DFT results

Calculations on a Si dangling bond (backed by three Si, a centre of the Pb family) with added OH near the interface of SiO2/Si(001) (model 3) (0.9 Å into the Si from interface 1) with r2SCAN (remark: one site in one model; the site was built around H, so may be tight; a lower structure may be missing; includes a wider rearrangement of the stack; not checked against measurements) yield a passivation reaction energy (negative if exothermic) exchanging atoms with O2 molecules and H2 molecules (Fermi level at mid-gap of Si) of -4.80 eV and a passivation energy with H2O, releasing 1/2 H2 (negative if exothermic, Fermi level at Si midgap) of -2.31 eV.

Calculations on a Si dangling bond (backed by three C) with added OH near the interface of SiO2 on the polar faces of 4H-SiC (0.8 Å into the 4H-SiC from interface 1, the Si face, (0001), of 4H-SiC against SiO2) with r2SCAN (remark: one site in one model; the site was built around H, so may be tight; a lower structure may be missing; not checked against measurements) yield a passivation reaction energy (negative if exothermic) exchanging atoms with O2 molecules and H2 molecules (Fermi level at mid-gap of 4H-SiC) of -4.36 eV and a passivation reaction energy (negative if exothermic) from H2O, releasing 1/2 H2 (Fermi level at mid-gap of 4H-SiC) of -1.87 eV.

With r2SCAN, we obtain for a Si dangling bond (backed by two Si and one O) with added OH near the interface of Al2O3 on Si(001) (0.6 Å into the Si from interface 2, the lower (001) face of Si against Al2O3) (remark: one site in one model; the site was built around H, so may be tight; a lower structure may be missing; the passivant also bonds to other atoms; not checked against measurements) a passivation reaction energy (negative if exothermic) exchanging atoms with O2 molecules and H2 molecules (Fermi level at mid-gap of Si) of -4.67 eV and a passivation energy with H2O, releasing 1/2 H2 (negative if exothermic, Fermi level at Si midgap) of -2.19 eV.

With HISS, we obtain for a Si dangling bond (backed by two Ge and one O) with added OH near the interface of HfO2/SiO2 on Si0.75Ge0.25(001) strained to Si (0.4 Å into the Si0.75Ge0.25 from interface 4, the lower (001) face of Si0.75Ge0.25 against SiO2) (remark: one site in one model; the site was built around H, so may be tight; a lower structure may be missing; not checked against measurements) a passivation reaction energy (negative if exothermic) exchanging atoms with O2 molecules and H2 molecules (Fermi level at mid-gap of Si0.75Ge0.25) of -5.06 eV and a passivation reaction energy (negative if exothermic) from H2O, releasing 1/2 H2 (Fermi level at mid-gap of Si0.75Ge0.25) of -2.30 eV.